formula	symmetry	system	theory	density of states within about 0.2 eV of the Fermi level [states/eV per atom]
monoclinic In-Sn compound In₂Sn (0 0 1) surface	C2/m	d_slab = 6.5 Å	DFT (PBEsol)	0.424